Crystal & Case & Theory & Remark & Result \\
\hline
amorphous indium-zinc oxide (1:5 In:Zn) & In atom (bonded to 5 O and 1 H; to 6 O without the defect; 2.27 Å from the defect) at an O vacancy holding one H (charge -1; as H on metal; the missing O was bonded to 1 In and 3 Zn; nearest metals Zn at 1.9 Å, Zn at 2.0 Å, Zn at 2.1 Å, In at 2.6 Å and Zn at 3.1 Å) & DFT (r2SCAN) & such values missed their lab check, which had only other elements; a learned potential made the glass; metals trap two of the electrons, and in HSE06 such forms are almost never as stable as charge +1 & quadrupole coupling C_Q of ¹¹⁵In 219 MHz; field-gradient asymmetry η 0.62 \\
amorphous-phase InGaZnO4 & In atom (bonded to 5 O; 3.97 Å from the defect) at an O vacancy (charge +2; the missing O was bonded to 1 In and 2 Zn; nearest metals Zn at 2.0 Å, In at 2.2 Å, Zn at 2.4 Å, Ga at 2.7 Å and Ga at 2.7 Å) & LAK on r2SCAN geometries & such values missed their lab check, which had only other elements; a learned potential made the glass & quadrupole coupling C_Q of ¹¹⁵In 215 MHz \\
amorphous indium-gallium oxide (2:1 In:Ga) & In atom (bonded to 6 O; 3.15 Å from the defect) at an O vacancy holding one H (charge -1; as H on metal; the missing O was bonded to 2 In and 1 Ga; nearest metals Ga at 1.5 Å, In at 2.0 Å, In at 2.6 Å, In at 3.2 Å and Ga at 3.2 Å) & LAK on r2SCAN geometries & such values missed their lab check, which had only other elements; a learned potential made the glass; it may ionize in a larger cell; metals trap two of the electrons, and in HSE06 such forms are almost never as stable as charge +1 & quadrupole coupling C_Q of ¹¹⁵In 261 MHz \\
In-Ga-Zn oxide (amorphous, 5:1:3 metal atomic ratio) & In atom (bonded to 6 O at 2.14 to 2.25 Å), defect-free, melt-quenched sample 6 & r2SCAN with semicore states & such values missed their lab check, which had only other elements; a learned potential made the glass & quadrupole coupling C_Q of ¹¹⁵In 182 MHz \\